First-principles data

When BuPO3H2 adsorbed on α-cristobalite SiO2(101) with 2.4 OSiMe3 and 2.4 OH per nm² (not dissociated, surface concentration 0.61E14 cm-2) is calculated with RPBE-D3//r²SCAN+rVV10 (remark: not checked against measurements; distant slab atoms move, so it may depend on the cell's size; one of several forms of this termination), the ΔE_ads (negative means binding) is -1.08 eV.
When acetylacetone (enol) adsorbed on β-Si3N4(0001) with 6.0 NH2 and 6.0 NH per nm² (not dissociated, surface concentration 0.67E14 cm-2) is calculated with r²SCAN+rVV10 (remark: not checked against measurements; at best metastable, as a reacted form is lower in r2SCAN+rVV10), the ΔE_ads (negative means binding) is -0.54 eV.
When the Si2Cl6 adsorbate on the Ni/Si-terminated NiSi(111) facet is calculated with r²SCAN+rVV10//rev-vdW-DF2 (remark: the same calculation in rev-vdW-DF2 missed its lab check), the binding energy to the surface (negative if bound) is -0.58 eV and the formation energy E_f with respect to gaseous HCl, SiH4 and H2 is -5.50 eV.
When H2S on fluorinated wurtzite ZnO(10-10) with 11.9 F/nm² (not dissociated, surface concentration 0.75E14 cm-2) is calculated with rev-vdW-DF2//r²SCAN+rVV10 (remark: not checked against measurements; the surface is metastable, as it has a lower form; a bond of the surface opens), the ΔE_ads (negative means binding) is -0.83 eV.